First-principles data

With SOGGA11, we obtain for RhPdAs (space group P4/nmm) a density of states within about 0.2 eV of the Fermi level of 0.159 states/eV per atom, a shear modulus (Hill average) of 45.86 GPa, a Young's modulus (Hill average) of 124.8 GPa, an elastic constant C11 of 205.0 GPa, an elastic constant C12 of 120.9 GPa and an elastic constant C13 of 104.8 GPa. With WC, we obtain for LiO (space group P42/mmc) (on the lattice of AgO) a density of states within about 0.2 eV of the Fermi level of 1.250 states/eV per atom and a mean Fermi velocity of 2.263 10⁵ m/s. With HSE06, we obtain for CuWNi$_2$ (space group #123) a density of states within about 0.2 eV of the Fermi level of 0.334 states/eV per atom and a mean Fermi velocity of 7.368 10⁵ m/s. With LDA, we obtain for CuNiSr$_2$Sb$_2$ (space group #187) (-2.4% biaxial strain parallel to (0001)) a density of states within about 0.2 eV of the Fermi level of 0.378 states/eV per atom, an energy relative to the unstrained cell of 17.10 meV/atom and a mean in-plane stress, positive in tension of -4.809 GPa. With rev-vdW-DF2, we obtain for rock-salt InSe (+3% axial strain along [001] at fixed cross-section) a density of states within about 0.2 eV of the Fermi level of 0.490 states/eV per atom, a mean Fermi velocity of 8.330 10⁵ m/s, an energy relative to the unstrained cell of 4.406 meV/atom and a uniaxial stress, positive in tension of 1.540 GPa. Calculations on SnGe$_3$ (space group #115) ([110]–[001] shear strain: +1.12%) with r²SCAN yield a density of states within about 0.2 eV of the Fermi level of 0.033 states/eV per atom, an energy relative to the unstrained cell of 0.508 meV/atom and a shear stress of 0.572 GPa. With rSCAN, we obtain for Cu$_2$LaSi (space group #166) (lattice fixed to that of LaNi$_2$Si) a density of states within about 0.2 eV of the Fermi level of 0.554 states/eV per atom and a mean Fermi velocity of 4.976 10⁵ m/s. Calculations on InTi$_4$C$_2$As (space group #187) with r2SCAN+D3(BJ)-ATM yield a density of states within about 0.2 eV of the Fermi level of 0.486 states/eV per atom. With GGA-PBEsol, we obtain for V$_3$NbC$_4$ (space group #47) a density of states within about 0.2 eV of the Fermi level of 0.509 states/eV per atom, a shear modulus (Hill average) of 219.4 GPa, a Young's modulus (Hill average) of 535.6 GPa, a Poisson's ratio (Hill average) of 0.221, a longitudinal speed of sound in a polycrystal of 9.700 km/s and a transverse speed of sound in a polycrystal of 5.805 km/s. Calculations on Hf2CuB2 (space group Cmmm) with HSE12s yield a density of states within about 0.2 eV of the Fermi level of 0.314 states/eV per atom. With HSE06, we obtain for Bi$_2$HfBa (space group #166) (+2% biaxial strain parallel to (0001)) a density of states within about 0.2 eV of the Fermi level of 0.145 states/eV per atom, an energy relative to the unstrained cell of 6.300 meV/atom and a mean in-plane stress, positive in tension of 1.435 GPa. With HSE06, we obtain for MoNi2Al (space group P63/mmc) a density of states within about 0.2 eV of the Fermi level of 0.520 states/eV per atom. With r²SCAN, we obtain for cubic TaC (-1% biaxial strain parallel to (110)) a density of states within about 0.2 eV of the Fermi level of 0.295 states/eV per atom, a mean Fermi velocity of 10.03 10⁵ m/s, an energy relative to the unstrained cell of 4.587 meV/atom and a mean in-plane stress, positive in tension of -6.906 GPa. With revTPSS, we obtain for Ga$_2$MnBaGe (space group #123) (-1.2% biaxial strain parallel to (100)) a density of states within about 0.2 eV of the Fermi level of 0.398 states/eV per atom. Calculations on Ru$_2$La$_2$GeSi (space group #99) (pressurized to 4 GPa) with PBEsol+SOC yield a density of states within about 0.2 eV of the Fermi level of 0.758 states/eV per atom. Calculations on Ta2Ti2Ru (space group I4/mmm) with LDA yield a density of states within about 0.2 eV of the Fermi level of 1.279 states/eV per atom. Calculations on HgTa$_5$ (space group #123) with WC yield a density of states within about 0.2 eV of the Fermi level of 1.076 states/eV per atom. With optB88-vdW, we obtain for full-Heusler InNi$_2$Ti a density of states within about 0.2 eV of the Fermi level of 0.908 states/eV per atom and a mean Fermi velocity of 2.765 10⁵ m/s. With LDA, we obtain for Cu$_3$AsS$_4$ (space group #215) (-1% axial strain in the [110] direction) a density of states within about 0.2 eV of the Fermi level of 0.314 states/eV per atom. Calculations on ScNiCoIn (space group F-43m) with GAM yield a density of states within about 0.2 eV of the Fermi level of 0.498 states/eV per atom, a mean Fermi velocity of 4.063 10⁵ m/s, a spin polarisation near the Fermi level of 14.61 %, a shear modulus (Hill average) of 72.87 GPa, a Young's modulus (Hill average) of 176.7 GPa and an elastic constant C11 of 171.8 GPa. Calculations on Rh$_3$LuB$_2$ (space group #191) with SOGGA yield a density of states within about 0.2 eV of the Fermi level of 0.372 states/eV per atom. Calculations on Ir$_3$Ta (space group #194) with GGA-PBEsol yield a density of states within about 0.2 eV of the Fermi level of 0.354 states/eV per atom. With GGA-PBEsol, we obtain for CaPbO2S (space group P4mm) a density of states within about 0.2 eV of the Fermi level of 0.184 states/eV per atom. Calculations on SrBa (space group #221) with LDA yield a density of states within about 0.2 eV of the Fermi level of 1.213 states/eV per atom and a mean Fermi velocity of 3.263 10⁵ m/s. Calculations on SnInAgMg (space group #156) with HSE06 yield a density of states within about 0.2 eV of the Fermi level of 0.239 states/eV per atom and a mean Fermi velocity of 10.65 10⁵ m/s. Calculations on AlZnSc$_2$ (space group #123) (+3% (110) biaxial strain, out-of-plane dimension fixed) with HSE06 yield a density of states within about 0.2 eV of the Fermi level of 0.444 states/eV per atom, a mean Fermi velocity of 4.609 10⁵ m/s, an energy relative to the unstrained cell of 20.40 meV/atom and a mean in-plane stress, positive in tension of 5.302 GPa. Calculations on Al$_2$CuNiRu$_2$Ti$_2$ (space group #115) with GGA-PBEsol yield a density of states within about 0.2 eV of the Fermi level of 0.705 states/eV per atom. Calculations on Al$_2$RhTi (space group #139) (pressurized to 4.5 GPa) with HSE06 yield a density of states within about 0.2 eV of the Fermi level of 0.487 states/eV per atom, a spin polarisation near the Fermi level of 81.67 % and a largest spin moment on one atom of 0.980 μB. Calculations on NiLuF$_6$ (space group #148) with GGA-PBEsol yield a density of states within about 0.2 eV of the Fermi level of 0.512 states/eV per atom, a spin polarisation near the Fermi level of 99.99 %, a shear modulus (Hill average) of 14.96 GPa, a Young's modulus (Hill average) of 33.46 GPa, an elastic constant C11 of 31.16 GPa and an elastic constant C12 of -9.96 GPa. Calculations on Pt$_3$Ba (space group #166) (-4.5% axial strain in the [11$\bar{2}$0] direction) with r2SCAN+SOC yield a density of states within about 0.2 eV of the Fermi level of 0.499 states/eV per atom, a mean Fermi velocity of 4.804 10⁵ m/s, an energy relative to the unstrained cell of 37.66 meV/atom and a uniaxial stress, positive in tension of -10.63 GPa. With TM, we obtain for Au$_2$Ge$_2$BiSb (space group #6) (+1% axial strain in the [001] direction) a density of states within about 0.2 eV of the Fermi level of 0.458 states/eV per atom. With LDA, we obtain for InB$_3$As$_2$Sb$_2$ (space group #160) a density of states within about 0.2 eV of the Fermi level of 0.126 states/eV per atom.